Calculated properties

At the MACE-MPA-0 (machine-learned potential) level, InPO<sub>4</sub> (space group I-4) shows an elastic constant C44 of 12.26 GPa, a Poisson's ratio (Hill average) of 0.224, a longitudinal speed of sound in a polycrystal of 3.284 km/s, a transverse speed of sound in a polycrystal of 1.958 km/s and an elastic Debye temperature of 243.7 K.

At the DFT-PBEsol level, the Y-Ni-Ga-Al compound YNi<sub>4</sub>GaAl<sub>2</sub> (space group R-3m) (remark: without LO-TO splitting) shows a highest zone-center phonon of 351 cm⁻¹.

At the DFT-HSE06 level, substitutional Cl on the Br site (5-fold site) in Na<sub>2</sub>FeBr<sub>4</sub> (sodium iron bromide) (space group Cmmm) (25% Cl-doped) (remark: doubtful) shows a lattice constant b of 11.68 Å and a lattice constant c of 3.967 Å.

At the optB88-vdW level, Ba<sub>3</sub>LiZn<sub>2</sub>Cd<sub>3</sub>Ga<sub>6</sub> (space group C2) shows a calculated band gap of 0.0 eV.

At the DFT-r2SCAN level, Cd3Zn3S2Te3Se (space group Pm) shows a hole mass (harmonic mean over directions) of 0.273 m_e and an energy of mixing from Cd3Zn3S2Se4 and Cd3Zn3S2Te4 in the Pm structure of -2.006 meV/atom.

According to DFT-PBEsol, LiCaAs (lithium calcium arsenide) (space group P4/nmm) has an elastic constant C33 of 63.30 GPa, an elastic constant C44 of 40.57 GPa, a Poisson's ratio (Hill average) of 0.192, a longitudinal speed of sound in a polycrystal of 5.344 km/s, a transverse speed of sound in a polycrystal of 3.299 km/s and an elastic Debye temperature of 397.7 K.

According to DFT-r2SCAN, a neutral vacant Mg site in Mg-Ti-Zn compound MgTiZn<sub>6</sub> (space group P4/mmm) (32-atom cell, chemical potentials of the pure elements) has a formation energy of 1.1 eV.

At the DFT-HSE06 level, the Ni-Rh-Al compound NiRh<sub>3</sub>Al<sub>8</sub> (space group Pm-3m) shows a calculated band gap of 0.0 eV.

According to DFT-PBEsol, a neutral vacant Al site (11-fold site) in Cr-Co-Al compound CrCoAl<sub>5</sub> (space group P4/mmm) (28-atom cell, chemical potentials of the pure elements) has a formation energy of 2.1 eV.

At the DFT-PBEsol level, the (010) surface plane of Fe-Co-Ga compound FeCo<sub>6</sub>Ga<sub>5</sub> (space group Cmmm) (6.0-Å-thick slab) shows a mean distance to the nearest neighbour of 2.417 Å, a distance between the film's outermost nuclei of 4.353 Å and a shortest distance between two atoms of 2.376 Å.

According to vdW-DF-cx, a neutral vacant Ga site (site 1 of 2) in In<sub>4</sub>Ga<sub>2</sub>AlP<sub>7</sub> (indium gallium aluminum phosphide) (space group Cm) (42-atom cell, chemical potentials of the pure elements) (remark: doubtful: it includes the strain energy of another functional's geometry) has a formation energy of 4.3 eV.

According to HISS+SOC, a thin (100)-oriented layer of Ca-Pt-Al compound CaPtAl (thickness: approx. 7 Å) has a work function of 4.2 eV.